Formula  Space group  Theory  Result  experiment
OsGa24B7N32  P1  r2SCAN  crystallographic density Dx 6.00 g/cm^3; formation energy with respect to competing phases 269 meV per atom; cohesive energy Ec 4.79 eV atom⁻¹  -
CuPt2Hf  Pmmn  r2SCAN  crystallographic density Dx 16.94 g/cm^3; formation energy with respect to competing phases -33 meV per atom; cohesive energy Ec 6.33 eV atom⁻¹; D(EF) 0.37 per eV per atom  -
Dy3Co2In2  Cmmm  r2SCAN  crystallographic density Dx 8.84 g/cm^3; formation energy with respect to competing phases 6 meV per atom; D(EF) 0.47 per eV per atom  -
Nb8CaO14  Pbam  r2SCAN  crystallographic density Dx 5.98 g/cm^3; formation energy with respect to competing phases 10 meV per atom; cohesive energy Ec 6.80 eV atom⁻¹  -
Zn2Pd6Li  P42/mnm  r2SCAN  crystallographic density Dx 10.23 g/cm^3; formation energy with respect to competing phases 3 meV per atom; cohesive energy Ec 3.67 eV atom⁻¹; D(EF) 0.28 per eV per atom  -
Sr2AuP  P21/m  r2SCAN+rVV10  crystallographic density Dx 6.10 g/cm^3; cohesive energy Ec 3.87 eV atom⁻¹  -
Cu4Ba3As4  Immm  r2SCAN  crystallographic density Dx 6.62 g/cm^3; formation energy with respect to competing phases 143 meV per atom; cohesive energy Ec 3.65 eV atom⁻¹; D(EF) 0.13 per eV per atom  -
monoclinic GeP  C2/m  r2SCAN  crystallographic density Dx 3.77 g/cm^3; formation energy with respect to competing phases -13 meV per atom; cohesive energy Ec 3.66 eV atom⁻¹  GeP (tetragonal high-pressure phase (distorted NaCl), quenched, I4mm): density = 4.9 g/cm³ (X-ray density)
PtCuPS2  Cmc21  r2SCAN  crystallographic density Dx 7.08 g/cm^3; formation energy with respect to competing phases -45 meV per atom; cohesive energy Ec 4.32 eV atom⁻¹  -
BiY3O7  Cmcm  r2SCAN  crystallographic density Dx 6.42 g/cm^3; formation energy with respect to competing phases 11 meV per atom; cohesive energy Ec 6.12 eV atom⁻¹  -
CaGeB2O6  R-3  r2SCAN  crystallographic density Dx 3.82 g/cm^3; formation energy with respect to competing phases -1 meV per atom; cohesive energy Ec 6.11 eV atom⁻¹  -
disodium metasilicate (Na2SiO3)  Cmc21  r2SCAN  crystallographic density Dx 2.65 g/cm^3; formation energy with respect to competing phases -46 meV per atom; cohesive energy Ec 5.11 eV atom⁻¹  density = 2.61 g/cm³ (298 K)
CoZr6Sb2  P-62m  r2SCAN  crystallographic density Dx 7.38 g/cm^3; formation energy with respect to competing phases -34 meV per atom; cohesive energy Ec 5.49 eV atom⁻¹; D(EF) 0.66 per eV per atom  -
FeCo5Ga2  I4/mmm  r2SCAN  crystallographic density Dx 8.78 g/cm^3; formation energy with respect to competing phases 40 meV per atom; cohesive energy Ec 4.38 eV atom⁻¹; D(EF) 0.37 per eV per atom  -
Sr8Hf7ZrN16  C2/m  r2SCANh  crystallographic density Dx 8.24 g/cm^3; formation energy with respect to competing phases 13 meV per atom  -
WZrO4  P-1  r2SCAN+rVV10  crystallographic density Dx 8.13 g/cm^3; formation energy with respect to competing phases 114 meV per atom; cohesive energy Ec 7.16 eV atom⁻¹  -